Crystal & Space group & System & Theory & Result \\
\hline
LiLu$_{2}$NbO$_{6}$ & R3, rhombohedral & - & r²SCAN & lowest optical phonon at the zone centre (negative if imaginary) 111.6 cm⁻¹; mean electronic relative permittivity 4.022; long-wavelength refractive index (mean over directions) 2.006; birefringence (extraordinary less ordinary index) -0.063 \\
CdHg$_{3}$ZnSe$_{5}$ & Imm2, orthorhombic & pressurized to 8 GPa & Stillinger-Weber (force field) & lowest optical phonon at the zone centre (negative if imaginary) 41.02 cm⁻¹ \\